| compound | space group | method | result |
|---|---|---|---|
| Zr3CoSi3 | C2/m | r2SCAN meta-GGA | 46 component of the elastic stiffness tensor in Voigt notation 0.4 GPa |
| Fe1 O8 P2 V1 | No. 1 | r2SCAN+U | volume magnetization μ0M 0.081 T |